Computed values

Ac₄Cu₄O₄SeS₃ (I4mm) was studied in HSE06 hybrid DFT, where its mass density equals 7.853 g cm⁻³, its mean nearest-neighbour (NN) spacing equals 2.440 Å, its lattice parameter a equals 5.811 Å, its lattice parameter c equals 17.55 Å, its average distance d_avg from S to the 4 nearest atoms equals 2.431 Å and its average distance d_avg from Se to the 4 nearest atoms equals 2.558 Å. Within r2SCAN meta-GGA, Ta₃Pd (Pm3̄n) is found to have a mass density of 15.60 g cm⁻³, a mean nearest-neighbour (NN) spacing of 2.662 Å, a lattice parameter a of 5.171 Å and an average distance d_avg from Pd to the 12 nearest atoms of 2.890 Å. Ba₂Ir₃RhGa₁₀ (Cm) was studied in r2SCAN meta-GGA, where its mass density equals 8.431 g cm⁻³, its mean nearest-neighbour (NN) spacing equals 2.569 Å, its lattice parameter a equals 11.58 Å, its b equals 7.145 Å, its lattice parameter c equals 8.441 Å and its conventional unit-cell parameter β equals 111.4 deg. NaHf2ZrO6 (Cm) was studied in r2SCAN meta-GGA, where its mass density equals 7.461 g cm⁻³, its mean nearest-neighbour (NN) spacing equals 2.075 Å, its lattice parameter a equals 14.26 Å, its b equals 3.175 Å, its lattice parameter c equals 5.576 Å and its conventional unit-cell parameter β equals 90.82 deg.